First-principles data

CuIn₂BiSe₂ (space group I4̄m2, tetragonal) / r2SCAN+D3(BJ) (remark: doubtful: it includes the strain energy of another functional's geometry) / enthalpy of formation -0.3 eV atom⁻¹
La₂PtTe (space group R3̄m, rhombohedral) / r2SCAN+rVV10 / electronic density of states near the Fermi level (within about 0.2 eV) 0.553 states/eV per atom / avg. Fermi velocity vF 3.001 10⁵ m/s
K₂LiSb (space group F4̄3m, cubic) / r2SCAN / volume per atom 30 Å³ per atom
PdNi₂Ge₄ (space group R3̄m, rhombohedral), (0001) in-plane biaxial strain of +4.5%, no out-of-plane cell relaxation / AM05 / electronic density of states near the Fermi level (within about 0.2 eV) 0.390 states/eV per atom
cobalt disilicide (CoSi₂) (space group P4/mmm, tetragonal) / HSE06 / enthalpy of formation -0.2 eV atom⁻¹; vs lab value: CoSi2 (Fm-3m): formation enthalpy = -24.6 kcal/mol, or -0.356 eV/atom (298 K)
Cd₂MnI₂Cl₄ (space group C2/m, monoclinic) / DSH / largest on-site spin moment 4.671 μB
TaNb₄Mo (space group Cmmm, orthorhombic), ε_[100] = -2%, uniaxial / r2SCAN+SOC / electronic density of states near the Fermi level (within about 0.2 eV) 1.156 states/eV per atom
TiSeTe (space group P3m1, trigonal), cell parameters taken from MnSeTe / PBEsol+SOC / electronic density of states near the Fermi level (within about 0.2 eV) 0.501 states/eV per atom